Simulation summary

* amorphous InGaZnO₄ generated with a cooling rate of 270 K/ps, O atom (neighbours Zn at 1.98 Å (which has 4 O), Zn at 2.18 Å (4 O), In at 2.21 Å (6 O), In at 2.25 Å (6 O); 1.75 Å from the defect) at an O vacancy holding one H (charge +1; as H on metal; the missing O was bonded to 1 In, 1 Ga and 2 Zn; nearest metals Ga at 1.9 Å, Zn at 2.0 Å, In at 2.1 Å, Zn at 2.6 Å and Ga at 3.5 Å): HSE06 ΔSCF on r2SCAN geometries (remark: not checked against measurements; a learned potential made the glass; without the cell's charged background, about 0.2 eV higher per unit of positive charge) core-level O 1s binding-energy shift (relative to its element's mean in the defect-free film) -0.31 eV